| Formula | Case | Functional | Net spin population on the first reactant's atoms |
|---|---|---|---|
| reactant-side complex on the gas-phase abstraction pathway from Ta(CH3)3Cl2 + Br to Ta(CH2)(CH3)2Cl2 + HBr | S = 1/2 | ωB97X-D3(BJ) | 0.35 |